Computed values

[DFT (r2SCAN)] tetragonal Sc2IrCu (P4/mmm): main component Vzz of the EFG tensor at Sc = -2.76 ×10²¹ V/m², EFG asymmetry parameter η at the Sc site = 0.80, size of the Sc NMR quadrupolar coupling CQ = 14.7 MHz, highest ν_NQR(Sc) = 2.93 MHz, main component Vzz of the EFG tensor at Cu = -0.16 ×10²¹ V/m², EFG asymmetry parameter η at the Cu site = 0.00
[DFT (r2SCAN)] tetragonal Ba3Gd2O5Br2 (I4/mmm): main component Vzz of the EFG tensor at Gd = 24.6 ×10²¹ V/m², EFG asymmetry parameter η at the Gd site = 0.00, size of the Gd NMR quadrupolar coupling CQ = 754 MHz, highest ν_NQR(Gd) = 377 MHz, main component Vzz of the EFG tensor at Br = 2.62 ×10²¹ V/m², EFG asymmetry parameter η at the Br site = 0.00
[DFT (r2SCAN)] ZrNb2Pd9 (I4/mmm): main component Vzz of the EFG tensor at Zr = -4.30 ×10²¹ V/m², EFG asymmetry parameter η at the Zr site = 0.00, size of the Zr NMR quadrupolar coupling CQ = 18.3 MHz, highest ν_NQR(Zr) = 5.48 MHz, main component Vzz of the EFG tensor at Nb = -3.45 ×10²¹ V/m², EFG asymmetry parameter η at the Nb site = 0.00
[DFT (r2SCAN)] tetragonal LaMgRh2 (P4/mmm): main component Vzz of the EFG tensor at La = 9.64 ×10²¹ V/m², EFG asymmetry parameter η at the La site = 0.00, size of the La NMR quadrupolar coupling CQ = 48.0 MHz, highest ν_NQR(La) = 10.3 MHz, main component Vzz of the EFG tensor at Mg = -0.87 ×10²¹ V/m², EFG asymmetry parameter η at the Mg site = 0.00
[DFT (r2SCAN)] orthorhombic CaAu2Zn10 (Fmmm): main component Vzz of the EFG tensor at Ca = -1.00 ×10²¹ V/m², EFG asymmetry parameter η at the Ca site = 0.33, size of the Ca NMR quadrupolar coupling CQ = 0.989 MHz, highest ν_NQR(Ca) = 0.210 MHz
[r2SCAN+rVV10] PbSCl (C2/m): main component Vzz of the EFG tensor at Pb = 6.96 ×10²¹ V/m², EFG asymmetry parameter η at the Pb site = 0.25, main component Vzz of the EFG tensor at S = 23.2 ×10²¹ V/m², EFG asymmetry parameter η at the S site = 0.02, size of the S NMR quadrupolar coupling CQ = 38.9 MHz, highest ν_NQR(S) = 19.5 MHz
[r2SCAN+rVV10] C16H11NOS2 (P-1): main component Vzz of the EFG tensor at O = -15.0 ×10²¹ V/m², EFG asymmetry parameter η at the O site = 0.06, size of the O NMR quadrupolar coupling CQ = 9.29 MHz, highest ν_NQR(O) = 2.79 MHz, main component Vzz of the EFG tensor at N = -7.92 ×10²¹ V/m², EFG asymmetry parameter η at the N site = 0.45
[DFT (r2SCAN)] tetragonal Hf4CoAg (P4/mmm): main component Vzz of the EFG tensor at Co = -1.52 ×10²¹ V/m², EFG asymmetry parameter η at the Co site = 0.00, size of the Co NMR quadrupolar coupling CQ = 15.5 MHz, highest ν_NQR(Co) = 3.32 MHz, main component Vzz of the EFG tensor at Ag = -5.80 ×10²¹ V/m², EFG asymmetry parameter η at the Ag site = 0.00
[DFT (r2SCAN)] orthorhombic CuSi3P4 (Fmm2): main component Vzz of the EFG tensor at Cu = -0.81 ×10²¹ V/m², EFG asymmetry parameter η at the Cu site = 0.46, size of the Cu NMR quadrupolar coupling CQ = 4.33 MHz, highest ν_NQR(Cu) = 2.24 MHz
[DFT (r2SCAN)] trigonal BiInMoO6 (P-31c): main component Vzz of the EFG tensor at Bi = -2.09 ×10²¹ V/m², EFG asymmetry parameter η at the Bi site = 0.00, size of the Bi NMR quadrupolar coupling CQ = 21.4 MHz, highest ν_NQR(Bi) = 3.56 MHz, main component Vzz of the EFG tensor at In = 4.76 ×10²¹ V/m², EFG asymmetry parameter η at the In site = 0.00
[DFT (r2SCAN)] orthorhombic Th3AgC (Cmcm): main component Vzz of the EFG tensor at Ag = 7.29 ×10²¹ V/m², EFG asymmetry parameter η at the Ag site = 0.06, main component Vzz of the EFG tensor at C = 0.21 ×10²¹ V/m², EFG asymmetry parameter η at the C site = 0.51
[DFT (r2SCAN)] trigonal Ag2NiTi2Se6 (P-31m): main component Vzz of the EFG tensor at Ti = -0.38 ×10²¹ V/m², EFG asymmetry parameter η at the Ti site = 0.00, size of the Ti NMR quadrupolar coupling CQ = 2.24 MHz, highest ν_NQR(Ti) = 0.480 MHz, main component Vzz of the EFG tensor at Se = 7.49 ×10²¹ V/m², EFG asymmetry parameter η at the Se site = 0.98
[r2SCAN+rVV10] C10H10Br8N2Sn (P-1): main component Vzz of the EFG tensor at N = 2.56 ×10²¹ V/m², EFG asymmetry parameter η at the N site = 0.75, size of the N NMR quadrupolar coupling CQ = 1.26 MHz, highest ν_NQR(N) = 1.18 MHz, main component Vzz of the EFG tensor at Sn = 3.00 ×10²¹ V/m², EFG asymmetry parameter η at the Sn site = 0.16
[DFT (r2SCAN)] tetragonal CaSc2AlO (P4/mmm): main component Vzz of the EFG tensor at Ca = -1.25 ×10²¹ V/m², EFG asymmetry parameter η at the Ca site = 0.00, size of the Ca NMR quadrupolar coupling CQ = 1.23 MHz, highest ν_NQR(Ca) = 0.264 MHz, main component Vzz of the EFG tensor at Sc = 2.70 ×10²¹ V/m², EFG asymmetry parameter η at the Sc site = 0.97
[r2SCAN+rVV10] TaSe2I2 (C2/m): main component Vzz of the EFG tensor at Ta = 18.8 ×10²¹ V/m², EFG asymmetry parameter η at the Ta site = 0.40, size of the Ta NMR quadrupolar coupling CQ = 1445 MHz, highest ν_NQR(Ta) = 304 MHz, main component Vzz of the EFG tensor at I = -40.9 ×10²¹ V/m², EFG asymmetry parameter η at the I site = 0.80
[DFT (r2SCAN)] orthorhombic Cr5Co6Ru (Cmmm): main component Vzz of the EFG tensor at Ru = 0.52 ×10²¹ V/m², EFG asymmetry parameter η at the Ru site = 0.55, size of the Ru NMR quadrupolar coupling CQ = 5.75 MHz, highest ν_NQR(Ru) = 1.64 MHz
[DFT (r2SCAN)] rhombohedral La2YCu2Al7 (R-3m): main component Vzz of the EFG tensor at Cu = -0.87 ×10²¹ V/m², EFG asymmetry parameter η at the Cu site = 0.00, size of the Cu NMR quadrupolar coupling CQ = 4.64 MHz, highest ν_NQR(Cu) = 2.32 MHz
[DFT (r2SCAN)] tetragonal Ba2RhPdGe (P4/nmm): main component Vzz of the EFG tensor at Rh = -2.08 ×10²¹ V/m², EFG asymmetry parameter η at the Rh site = 0.00, main component Vzz of the EFG tensor at Pd = 1.76 ×10²¹ V/m², EFG asymmetry parameter η at the Pd site = 0.00, size of the Pd NMR quadrupolar coupling CQ = 28.1 MHz, highest ν_NQR(Pd) = 8.44 MHz
[DFT (r2SCAN)] Ba2AuAl2 (C2/c): main component Vzz of the EFG tensor at Ba = 12.7 ×10²¹ V/m², EFG asymmetry parameter η at the Ba site = 0.74, size of the Ba NMR quadrupolar coupling CQ = 72.6 MHz, highest ν_NQR(Ba) = 39.5 MHz, main component Vzz of the EFG tensor at Al = 1.91 ×10²¹ V/m², EFG asymmetry parameter η at the Al site = 0.53
[DFT (r2SCAN)] monoclinic Ca3SiN3F (C2/c): main component Vzz of the EFG tensor at Si = 1.78 ×10²¹ V/m², EFG asymmetry parameter η at the Si site = 0.35, main component Vzz of the EFG tensor at F = -1.30 ×10²¹ V/m², EFG asymmetry parameter η at the F site = 0.26
[DFT (r2SCAN)] MgHfZr2C (P4/mmm): main component Vzz of the EFG tensor at C = -0.08 ×10²¹ V/m², EFG asymmetry parameter η at the C site = 0.00
[r2SCAN+rVV10] La3YSc3Se8 (R-3m): main component Vzz of the EFG tensor at Sc = -0.42 ×10²¹ V/m², EFG asymmetry parameter η at the Sc site = 0.46, size of the Sc NMR quadrupolar coupling CQ = 2.25 MHz, highest ν_NQR(Sc) = 0.472 MHz
[DFT (r2SCAN)] Sc5PS5 (C2/m): main component Vzz of the EFG tensor at P = -0.64 ×10²¹ V/m², EFG asymmetry parameter η at the P site = 0.92
[DFT (r2SCAN)] orthorhombic SrRhO2 (Cmcm): main component Vzz of the EFG tensor at O = -7.77 ×10²¹ V/m², EFG asymmetry parameter η at the O site = 0.27, size of the O NMR quadrupolar coupling CQ = 4.81 MHz, highest ν_NQR(O) = 1.42 MHz